{"formula": "clean m-ZrO2(-111)", "case": "C atom (in C2H6N; bonded to 3 H and N; C-N 1.44 Å) of reacted Zr(NMe2)4 (split into C6H18N3Zr (on O and Zr) and C2H6N (on Zr)), adsorbate coverage of 0.75 per nm²", "xc": "HSE06 ΔSCF on r²SCAN+rVV10 geometries", "remark": "not checked against measurements; other products may be lower", "core-level C 1s binding-energy shift (relative to C bonded to 3 H and N in gaseous Zr(NMe2)4, a mean over 8 such atoms) [eV]": -0.84}
{"formula": "amorphous HfO2 with 6.7 F per nm²", "case": "C atom (bonded to 2 H, C and Zn, and to Hf of the surface) of intact adsorbed ZnEt2, coverage 0.84 per nm²", "xc": "HSE06 ΔSCF on r²SCAN+rVV10 geometries", "remark": "not checked against measurements; one small patch, and a learned potential made the glass; the surface is metastable, as it has a lower form; a bond of the surface opens", "core-level C 1s binding-energy shift (relative to C bonded to 2 H, C and Zn in gaseous ZnEt2) [eV]": 0.09}
{"formula": "am-SiO2 with a surface OH concentration of 4.1 per nm²", "case": "C atom (in a molecule with no bond to the surface; bonded to 3 H and Si; one of 3 alike) of intact adsorbed trimethyl(pyrrolidino)silane, adsorbate coverage of 0.69 per nm²", "xc": "PBEsol ΔSCF on r²SCAN+rVV10 geometries", "remark": "not checked against measurements; one small patch, and a learned potential made the glass; the surface is metastable, as it has a lower form; at best metastable, as a reacted form is lower", "core-level C 1s binding-energy shift (relative to C bonded to 3 H and Si in gaseous SiMe3(NC4H8)) [eV]": 0.43}
{"formula": "amorphous Si3N4 terminated with 4.3 F and 4.3 NH per nm²", "case": "C atom (bonded to H and 2 C; one of 5 alike) of intact adsorbed aniline, adsorbate coverage of 0.86 per nm²", "xc": "PBEsol ΔSCF on r²SCAN+rVV10 geometries", "remark": "not checked against measurements; one small patch, and a learned potential made the glass; the surface is metastable, as it has a lower form", "core-level C 1s binding-energy shift (relative to C bonded to H and 2 C in gaseous aniline, a mean over 5 such atoms) [eV]": -0.01}
{"formula": "silicon (100) surface (2×1) whose dimers each carry one hydrogen atom and one OH group, with all the groups on the same side of the row", "case": "C atom (in a molecule with no bond to the surface; bonded to H, 2 C and Hf; one of 5 alike) of intact adsorbed HfCp(NMe2)3, adsorbate coverage of 0.85 per nm²", "xc": "PBEsol ΔSCF on r²SCAN+rVV10 geometries", "remark": "not checked against measurements; the surface is metastable, as it has a lower form", "core-level C 1s binding-energy shift (relative to C bonded to H, 2 C and Hf in gaseous HfCp(NMe2)3) [eV]": -0.25}
{"formula": "bare α-Al2O3 (1-102) substrate", "case": "C atom (bonded to 3 H and C) of intact adsorbed EtSH, adsorbate coverage of 0.82 per nm²", "xc": "r²SCAN ΔSCF on r²SCAN+rVV10 geometries", "remark": "not checked against measurements; at best metastable, as a reacted form is lower", "core-level C 1s binding-energy shift (relative to C bonded to 3 H and C in gaseous EtSH) [eV]": -0.33, "initial-state part of the C 1s shift (relative to C bonded to 3 H and C in gaseous EtSH) [eV]": 0.91, "final-state (screening) part of the C 1s shift (relative to C bonded to 3 H and C in gaseous EtSH) [eV]": -1.24}
{"formula": "0.25 ML O(hcp)/Ru(0001)-(2×2)", "case": "C atom (bonded to 3 H and C; 2.6 Å above the adsorbate-free surface's top heavy atom; one of 2 alike) of intact adsorbed SiH2(NEt2)2, adsorbate coverage of 0.57 per nm²", "xc": "RPBE ΔSCF on r²SCAN+rVV10 geometries", "remark": "not checked against measurements; partly dissociated, with a bond stretched by over 18%; at best metastable, as a reacted form is lower; a bond of the surface opens", "core-level C 1s binding-energy shift (relative to C bonded to 3 H and C in gaseous SiH2(NEt2)2, after adding the adsorbate-free surface's work function) [eV]": -0.62}
{"formula": "nitrided SiO2 film on the polar 4H-SiC surfaces", "case": "C atom (bonded to 4 Si at 1.81 to 1.98 Å; 2.8 Å from the defect's centre; 1.3 Å into the 4H-SiC from the interface at the Si face (0001) of 4H-SiC) at interstitial H (charge +1; 1.5 Å into the amorphous SiO2 from the interface at the Si face (0001) of 4H-SiC) in a stack", "xc": "r²SCAN ΔSCF on HSE06 geometries", "remark": "atoms' shifts narrowly missed their lab check; one small model of the interface; includes a wider rearrangement of the stack; atoms move off their sites", "core-level C 1s binding-energy shift (relative to the same atom without the defect) [eV]": 2.36}
{"formula": "hydroxylated wurtzite ZnO(0001) (5.6 bridging OH/nm²)", "case": "C atom (in C2H5OZn; bonded to 3 H and C) of the adsorbed product of the step O-ZnEt* + N2O → O-Zn(OEt)* + N2 (earlier: ZnEt2 binds at O-H and loses Et as C2H6), adsorbate coverage of 0.92 per nm²", "xc": "PBEsol ΔSCF on r²SCAN+rVV10 geometries", "remark": "not checked against measurements; the slab has an unscreened polarization field; the product may have lower forms", "core-level C 1s binding-energy shift (relative to C bonded to 3 H and C in gaseous ZnEt2) [eV]": -2.51}
{"formula": "clean (110) surface of tungsten", "case": "C atom (bonded to 2 H, N and C; one of 3 alike) of intact adsorbed NEt3, adsorbate coverage of 0.88 per nm²", "xc": "PBEsol ΔSCF on r²SCAN+rVV10 geometries", "remark": "not checked against measurements", "core-level C 1s binding-energy shift (relative to C bonded to 2 H, N and C in gaseous NEt3, after adding the adsorbate-free surface's work function) [eV]": -0.51}
{"formula": "clean (111) surface of iridium", "case": "C atom (in CO; bonded to O, and to 3 Ir of the surface) of the adsorbed product of the step CCTBA → CO* + C11H10Co2O5* (CCTBA dissociates at its Co-C bond), adsorbate coverage of 0.98 per nm²", "xc": "RPBE ΔSCF on r²SCAN+rVV10 geometries", "remark": "not checked against measurements; the product may have lower forms", "core-level C 1s binding-energy shift (relative to C bonded to O and Co in gaseous CCTBA, a mean over 6 such atoms, after adding the adsorbate-free surface's work function) [eV]": -2.14}